DFT results

Within r²SCAN, ordered Ba0.5Sr0.5C2 (P-1, No. 2) is found to have an E_f of -0.19 eV/atom. Within MS-B86bl, Pb6SiO8 (F-43m, No. 216) is found to have an E_f of -1.31 eV/atom.